DFT results

Task: estimate the r2SCAN with HSE06 band edges result for Sc on Hf's site in Na5Hf2F13 (C2/m) (remark: further charges may be stable).
Answer: emission width at 300 K (electron capture at charge 0) 1.05 eV

Q: What does r2SCAN+rVV10 with HSE06 band edges give for a V_Nb center in orthorhombic Cs5Nb2S4Cl9 (Immm, orthorhombic) (remark: further charges may be stable)?
A: The emission width at 300 K (hole capture at charge -2) is 0.49 eV.